| formula | space group | case | theory | phonon thermal conductivity along the a axis [W/(m K)] | κL,b [W/(m K)] | lattice thermal conductivity along [001] [W/(m K)] |
|---|---|---|---|---|---|---|
| Mg4TeSe2S | P-4m2 | at 300 K | r²SCAN+rVV10 | 11 | 11 | 6.2 |